Calculated properties

* Au2HgSnS3Te [Cm]: PBEsol (remark: without LO-TO splitting) maximum zone-center phonon frequency (no LO-TO splitting) 331 cm-1